Simulation summary

| compound | space group | theory | result |
|---|---|---|---|
| Ta2Fe3Sn | P63/mmc | r2SCAN | enthalpy of formation -0.03 eV per atom |
| rhodium diarsenide | P2_1/c, #14 | r²SCAN shifted to the HSE06 gap | calculated energy difference ΔE (absorption onset minus band gap) 0.09 eV; direct absorption onset at α = 10 μm⁻¹ 1.24 eV; linear absorption coefficient (direct transitions, 589 nm) 34 per μm; ideal solar cell efficiency for a 0.5 μm thick absorber with direct absorption only 21.9 % |
| Ca5Ga4Mg | P4/mmm, #123 | r2SCAN | Ca–Ga nearest-neighbor distance 3.13 Å; Ca–Mg nearest-neighbor distance 3.45 Å |
| Cl6GaPaTl | P-31c, #163 | r²SCAN+rVV10 | energy separation to the next valence band of the same spin 0.00 eV; absolute VBM↑–VBM↓ separation 1.76 eV |